- amorphous SiO2 with 1.4 × 10¹⁴ free OH groups/cm², etch step (*O)3SiF + HF(g) → (*O)2SiF2 + *OH (HF breaking the Si-O back bond), cleavage of the 1.65 Å bond of the Si initially coordinated by F at 1.58 Å and O at 1.63, 1.63 and 1.65 Å, cell area 1.45 nm²: HSE06-D3(BJ)//r2SCAN+rVV10 with a ωB97M-V cluster correction (remark: not checked against measurements; one patch of a glass that a learned potential made; one site of one small amorphous model; the surface is metastable, as it has a lower form) binding energy of the reactant to the surface (negative if bound) -0.56 eV
- otherwise H-covered Si(110), reaction C2H2(g) → C2H2* (addition to dangling bonds; one C atom bonds to each site) at two top atoms that surface each other across a trough (bare Si and bare Si), 1.25 nm² cell: rev-vdW-DF2//r2SCAN+rVV10 (remark: not checked against measurements; its electronic state is in doubt) binding energy before reaction (negative if bound) -0.15 eV